Calculated properties

crystal	space group	system	theory	principal component of the electric field gradient at the vanadium nucleus [10²¹ V/m²]	asymmetry parameter of the electric field gradient at the vanadium site	C$_Q$(⁵¹V) [MHz]	highest ν$_{NQR}$(⁵¹V) [MHz]
V2RuIr	I4/mmm	element: V	DFT (PBE)	0.59	0.00	0.75	0.16
Ru$_2$VTa$_3$	Cmmm, No. 65	element: V	DFT (PBE)	-4.31	0.07	5.42	1.16